DFT results

According to HSE06@PBE, NbPO5 [P4/nmm] (under +6.75% shear between [001] and [100]) has a calculated smallest direct gap of 5.635 eV.
At the HSEsol level, geikielite (MgTiO3) shows a calculated smallest direct gap of 5.296 eV. As measured, MgTiO3 (R-3) has a band gap of 3.7 eV (geikielite).
According to HSEsol, a free-standing 2D crystal of ordered Zr0.5Ti0.5Se2 (+1% in-plane biaxial strain) has a calculated smallest direct gap of 0.432 eV.
According to HSE06@PBE, Cs2CaSnBr6 [P4/mmm] (at 2 GPa) has a calculated smallest direct gap of 1.411 eV.
At the HSE06 level, ZnGa6SiN8 [Pm] (using the ZnIn6SiN8 cell parameters) (remark: doubtful: the step to a band edge, which was taken from another method's bands, may not hold here) shows a calculated smallest direct gap of 1.510 eV.
At the HSE06 level, InScO3 [R3c] shows a calculated smallest direct gap of 4.172 eV.
According to GW (G0W0 from PBE), cubic BaTiO3 has a calculated smallest direct gap of 3.212 eV. As measured, BaTiO3 (Pm-3m) has a band gap of 3.41 eV (thermal gap from high-temperature equilibrium conductivity (above 600 C), conductivity minimum vs PO2).
According to PBEsol, NaLiTaNbO6 [R3] (ε_[1-100] = +1%, uniaxial) has a calculated smallest direct gap of 3.105 eV.